Calculated properties

1. Sb₂Te₃, 2D sheet: PBE+D3(BJ) computed lowest direct band-gap energy E_dir 0.968 eV
2. GaSe, 2D sheet, two monolayers in the same orientation, selenium above selenium: r2SCAN+D3(BJ) computed band gap Eg 2.21 eV
3. Hf₂N [P4₂/mnm, no. 136]: SevenNet-l3i5 (machine-learned potential) formation energy per atom -1.28 eV per atom
4. TiWCo4Al2 [P4/mmm], 1 + 1 superlattice: GGA-PBEsol computed band gap Eg 0.00 eV